Simulation summary

compound, space group, system, functional, remark, result
LaO2, #139, -, MACE-MPA-0 (machine-learned potential), -, volume 14 Å³/atom
CdGaAsSe, #160, same cell size and shape as CdGaAsS, HSE06, -, theoretical smallest direct gap 1.334 eV
LiGeP, #160, -, PET-OMat-S (machine-learned potential), without LO-TO splitting, highest zone-center phonon 364 cm-1
GeSi3C4, #115, uniaxially strained by +3% along [001], LDA+SOC, -, theoretical band gap 1.2 eV